rhombohedral C3 N1 Nb6 in #146, neutral niobium vacancy (site 1 of 2), 40-atom supercell by vdW-DF-cx → density of states within about 0.4 eV of the Fermi energy 0.459 states/eV per atom